When the manganese–fluorine complex (Mn_Ga–F_i) in wurtzite gallium(III) nitride (space group P63mc, no. 186) (charge +1, spin 1, about Cs symmetry, nucleus: Mn with 1 F at 1.85 Å and 4 N at 1.87 to 1.91 Å, part of the defect and with the most spin) is calculated with HSE06 hybrid DFT (remark: not checked against measurements; may be spin-contaminated), the quadrupole coupling eQVzz/h of ⁵⁵Mn is -60.0 MHz and the field-gradient asymmetry η is 0.11.